Computed values

1. NiRh<sub>3</sub>Zn<sub>4</sub> [P4/mmm, no. 123]: PBEsol+DMFT at 600 K with a fixed double counting, paramagnetic DMFT spectral gap in the paramagnetic state 0.0 eV, m*/m<sub>band</sub> (DMFT) 1.20, DMFT Sommerfeld coefficient per mole of formula units 9.9 mJ/(mol K²), largest unscreened (instantaneous) local moment along one axis within DMFT 1.07 μ_B, largest screened local moment along one axis from paramagnetic DMFT 0.10 μ_B
2. Co9FeO20 [P-1]: r²SCAN+U+rVV10 formation enthalpy -0.83 eV per atom
3. A-site-ordered perovskite Fe₄Cu₃NdO₁₂: r²SCAN+U+rVV10 modulus of rigidity 105 GPa, Young modulus 270 GPa
4. Mg<sub>2</sub>Si<sub>2</sub>As<sub>3</sub>P(3 0 -1) surface [C2, no. 5]: r2SCAN meta-GGA surface formation energy 0.78 J/m^2
5. post-titanite CaGe<sub>2</sub>O<sub>5</sub>: HSE06 hybrid DFT theoretical min. direct gap 4.88 eV
6. ScNiSn(2 0 1) surface [Pnma, no. 62], spin polarization neglected: r2SCAN meta-GGA surface formation energy 1.35 J/m^2
7. BiMg<sub>2</sub>InO<sub>6</sub> [R3, no. 146]: r2SCAN meta-GGA modulus of rigidity 79 GPa, Young modulus 200 GPa
8. Ca<sub>2</sub>CuIn<sub>3</sub> [Cm, no. 8]: the RPA on formation and cohesion (on r²SCAN's orbitals) (remark: from fcc In) formation energy E<sub>f</sub> at the RPA level -0.36 eV per atom
9. Na<sub>6</sub>TeO<sub>6</sub> [P2<sub>1</sub>/c, no. 14]: r2SCAN meta-GGA modulus of rigidity 42 GPa, Young modulus 105 GPa
10. PdIn<sub>2</sub> [Fm-3m, no. 225]: r2SCAN meta-GGA K<sub>0</sub> 90 GPa
11. Sc<sub>4</sub>CS<sub>3</sub> [I4/mmm, no. 139]: the RPA on formation and cohesion (on r²SCAN's orbitals) cohesive energy E<sub>coh</sub> from ACFDT-RPA 5.63 eV per atom, formation energy E<sub>f</sub> at the RPA level -1.75 eV per atom
12. AgZn3GaS5 [P1]: r²SCAN+rVV10 magnetic moment 0.00 μ_B/atom